DFT results

When Br4MnNb [No. 186] is calculated with r²SCAN+U+rVV10, the enthalpy of formation is -0.86 eV atom⁻¹. When AlCl6Fr3 [No. 167] is calculated with r²SCAN+rVV10, the enthalpy of formation is -2.13 eV atom⁻¹. When TaTe2Zr2 [No. 139] is calculated with r²SCAN+rVV10, the enthalpy of formation is -0.71 eV atom⁻¹. We ran PBE on IInK2O6 [No. 225] and found that its enthalpy of formation is -1.03 eV atom⁻¹. We ran r2SCAN on K2PtBi [Amm2] and found that its enthalpy of formation is -0.37 eV atom⁻¹. We ran r2SCAN on NiTi [No. 139] and found that its enthalpy of formation is -0.35 eV atom⁻¹. Experiment gives NiTi (phase not stated) a formation enthalpy of -15.9 kcal/mol (298 K). We ran r²SCAN+rVV10 on ordered CdI0.5Cl0.5 [No. 156] and found that its enthalpy of formation is -0.71 eV atom⁻¹. When Cr3O5 [No. 2] is calculated with r²SCAN+U, the enthalpy of formation is -2.22 eV atom⁻¹. We ran r²SCAN+rVV10 on ordered Cs0.5Rb0.5MnH3 [No. 225] and found that its enthalpy of formation is -0.12 eV atom⁻¹. We ran r2SCAN on LiO6OsW [No. 150] and found that its enthalpy of formation is -1.84 eV atom⁻¹. We ran r²SCAN+U on NiO4W [No. 63] and found that its enthalpy of formation is -1.87 eV atom⁻¹. Measurements on NiO4W (P2/c) find a formation enthalpy of -270.9 kcal/mol (298 K). We ran r2SCAN on CoGe2 [No. 64] and found that its enthalpy of formation is -0.01 eV atom⁻¹.